According to r2SCAN meta-GGA, intermetallic IrCo3Ni (space group #44) (biaxially strained by -2% in the (010) plane) has a mean density of states in a window of roughly ±0.4 eV centred on E_F of 1.041 states/eV per atom, a maximum spin magnetic moment on a single atom of 2.012 μ_B, an elastic strain energy of 5.406 meV per atom and an average in-plane stress (tensile positive) of -3.787 GPa.

At the GGA-PBEsol level, hafnium zirconium sulfide (Hf3ZrS8) (space group #47) shows a mean density of states in a window of roughly ±0.4 eV centred on E_F of 0.233 states/eV per atom.

At the v2-sregTM level, Zr5Co2SiGe3 (space group #156) shows a mean density of states in a window of roughly ±0.4 eV centred on E_F of 0.641 states/eV per atom, a spin polarization near the Fermi level of -9.11 % and a maximum spin magnetic moment on a single atom of 1.285 μ_B.

According to HSE06 hybrid DFT, Sn3Si3C4Ge2 (space group #156) (pressurized to 1 GPa) has a mean density of states in a window of roughly ±0.4 eV centred on E_F of 0.111 states/eV per atom.